Simulation summary

monoclinic zirconium oxide, nearest-neighbor Ga_{Zr}–Nb_{Zr} pair, charge +1, spin 1/2, about C1 symmetry, nucleus: Zr with 7 O at 2.04 to 2.31 Å, 2.31 Å from the atom with the most spin by r2SCAN on HSE06 geometries (remark: a lower, rearranged state exists; the isotropic part lacks core polarization; in a test radical the isotropic part was over 25% off the all-electron value) → axial ⁹¹Zr hyperfine coupling b (A∥ = a + 2b) 0.59 MHz
HZO (space group Pc), Rh_{Hf} center, polar orthorhombic phase, Hf and Zr in alternate (001) planes, charge 0, spin 1/2, about C1 symmetry, nucleus: Zr with 7 O at 2.06 to 2.29 Å, 3.62 Å from the atom with the most spin by PBEsol on HSE06 geometries (remark: hardly checked against measurements for such a metal; the isotropic part lacks core polarization) → axial ⁹¹Zr hyperfine coupling b (A∥ = a + 2b) -2.85 MHz